Rh$_4$TiZr$_3$ (space group P4/mmm, #123) by r2SCAN => density of states within about 0.2 eV of the Fermi energy 1.026 states/eV per atom
Rh$_8$V (space group I4/mmm, #139), (110) facet, 11.3 Å thick layer by r2SCAN => density of states within about 0.2 eV of the Fermi energy 1.255 states/eV per atom
Ga$_4$PdSc$_5$ (space group P4/mmm, #123), (110) facet, 9.4 Å thick layer by HSE06 => density of states within about 0.2 eV of the Fermi energy 0.561 states/eV per atom
SnRuMnTi (space group F$\bar{4}$3m, #216), (110) facet, 8.7 Å thick layer by LDA => density of states within about 0.2 eV of the Fermi energy 0.726 states/eV per atom, DOS spin polarization near E$_F$ -43.29 %, largest atomic spin magnetic moment 3.058 μ_B
AlCuNiTi, (110) slab, ca. 8 Å thick, outermost aluminum exchanged for cobalt by r2SCAN (remark: doubtful) => density of states within about 0.2 eV of the Fermi energy 0.661 states/eV per atom, DOS spin polarization near E$_F$ -23.42 %, largest atomic spin magnetic moment 1.766 μ_B
TiRu3Al2, (010) film, about 13 Å thick ({110} on the underlying cubic axes), with Ge for the outermost Al by r2SCAN => density of states within about 0.2 eV of the Fermi energy 0.468 states/eV per atom
Rh4Pt5 (space group I4/mmm) by r2SCAN-L => density of states within about 0.2 eV of the Fermi energy 1.860 states/eV per atom
Ti2NbZn (space group I4/mmm), (100) surface, 5.9 Å film by HSE06 => density of states within about 0.2 eV of the Fermi energy 0.666 states/eV per atom
In$_3$La$_4$ (space group R$\bar{3}$, #148), (11$\bar{2}$0) facet, 14.6 Å thick layer by r2SCAN => density of states within about 0.2 eV of the Fermi energy 0.842 states/eV per atom
NiAsS (space group Pca2$_1$, #29), (100) facet, 11.2 Å thick layer by LDA => density of states within about 0.2 eV of the Fermi energy 0.495 states/eV per atom
Al$_8$Ag (space group I4/mmm, #139) by PBEsol => density of states within about 0.2 eV of the Fermi energy 0.335 states/eV per atom
Al$_2$Zn$_2$Sr, (100) slab, around 8 Å in thickness, indices relative to the ordered structure's axes, outermost Al exchanged for Si by r2SCAN (remark: doubtful) => density of states within about 0.2 eV of the Fermi energy 0.312 states/eV per atom
RuTi$_3$ (space group Immm, #71), (100) facet, 9.2 Å thick layer by r2SCAN+SOC => density of states within about 0.2 eV of the Fermi energy 1.251 states/eV per atom
Al$_5$CuPtCo, (110) slab, ca. 8 Å thick, outermost aluminum exchanged for titanium by r2SCAN => density of states within about 0.2 eV of the Fermi energy 0.477 states/eV per atom
RhMg$_2$Sr (space group R3m, #160), (11$\bar{2}$0) facet, 6.9 Å thick layer by r2SCAN+SOC => density of states within about 0.2 eV of the Fermi energy 0.580 states/eV per atom
RhWV$_2$ (space group P4/mmm, #123) by LDA => density of states within about 0.2 eV of the Fermi energy 1.070 states/eV per atom